| crystal | space group | case | theory | result |
|---|---|---|---|---|
| Al2NbPt | P4/mmm, #123 | +1.5% axial strain in the [001] direction | r2SCAN meta-GGA | DOS within ~0.2 eV of EF 0.432 states/eV per atom; avg. Fermi velocity vF 4.601 10⁵ m/s; axial stress under uniaxial loading (tensile positive) 0.206 GPa |
| β-As2Co2O7 | - | at p = 15 GPa | DFT (PBEsol) | total magnetic moment per atom 0.5 μB per atom |